skutterudite-type NiSb3, at the r2SCAN equilibrium geometry | LAK | average Fermi velocity: 5.15 ×10⁵ m/s
Y3AlC3 (No. 51), at the r2SCAN equilibrium geometry, lattice constants ordered b < a < c | DFT (PBEsol) (remark: without dispersion, so weakly bound layers or chains may lie too far apart) | average Fermi velocity: 4.89 ×10⁵ m/s
LaIr2Ge2 (No. 129), at the r2SCAN equilibrium geometry | r²SCAN + spin-orbit coupling | average Fermi velocity: 4.65 ×10⁵ m/s
LuPtAs (No. 194), at the r2SCAN equilibrium geometry | r2SCAN meta-GGA | average Fermi velocity: 6.85 ×10⁵ m/s
La3HfBi5 (P63/mcm), r2SCAN structure | DFT (PBEsol) (remark: without dispersion, so weakly bound layers or chains may lie too far apart) | average Fermi velocity: 6.77 ×10⁵ m/s
ZrCuSiP (P4/nmm), r2SCAN structure | LAK | average Fermi velocity: 7.15 ×10⁵ m/s
Li2Si (No. 166), at the r2SCAN equilibrium geometry | DFT (PBEsol) | average Fermi velocity: 7.75 ×10⁵ m/s
NiPdGe (No. 129), at the r2SCAN equilibrium geometry | LAK | average Fermi velocity: 6.49 ×10⁵ m/s
Ca5Pd2 (C2/c), r2SCAN structure, axes b < c < a | r2SCAN meta-GGA | average Fermi velocity: 4.14 ×10⁵ m/s
L12 Ag3In, at the r2SCAN equilibrium geometry | HSE06 hybrid DFT | average Fermi velocity: 15.2 ×10⁵ m/s
ScNiGe (No. 62), at the r2SCAN equilibrium geometry, lattice constants ordered b < a < c | DFT (PBEsol) | average Fermi velocity: 4.02 ×10⁵ m/s
RuAl2 (No. 139), at the r2SCAN equilibrium geometry | DFT (PBEsol) (remark: its Fermi surface is small, so slight doping could change this greatly; it has a gap, or nearly one, in some functional, so may be no metal) | average Fermi velocity: 3.25 ×10⁵ m/s
Zr5Sn3Se (P63/mcm), r2SCAN structure | LAK | average Fermi velocity: 3.87 ×10⁵ m/s
Li7Pb2 (No. 164), at the r2SCAN equilibrium geometry | r2SCAN meta-GGA | average Fermi velocity: 7.01 ×10⁵ m/s
YPd5Al2 (I4/mmm), r2SCAN structure | HSE06 hybrid DFT | average Fermi velocity: 8.26 ×10⁵ m/s
BaMg2Pb2 (P4/nmm), r2SCAN structure | r2SCAN meta-GGA | average Fermi velocity: 11.4 ×10⁵ m/s